Simulation summary

At the r2SCAN level, a neutral Cu antisite on the Ga site (3-fold site) in Cu3Ga6La2 (P31m, trigonal) (33-atom cell, from the pure elements) shows a formation energy of 1.0 eV.
According to HSE06, a neutral Se vacancy (site 2 of 4) in a sheet of Hf3Se8Ti (36-atom cell, from the pure elements) (remark: doubtful: it includes the strain energy of another functional's geometry) has a formation energy of 2.3 eV.
According to LAK, a neutral Bi vacancy in anti-ThCr2Si2-type BiLa2O2 (25-atom cell, from the pure elements) (remark: doubtful: it includes the strain energy of another functional's geometry) has a formation energy of 1.2 eV.
At the LDA level, a neutral Br interstitial in cesium magnesium bromide (P63/mmc, hexagonal) (30-atom cell, from the pure elements) (remark: doubtful: it includes the strain energy of another functional's geometry) shows a formation energy of 0.5 eV.